DFT results

crystal & theory & bulk modulus [GPa] \\
\hline
Chevrel LiMo₆Se₈ & r²SCAN & 42 \\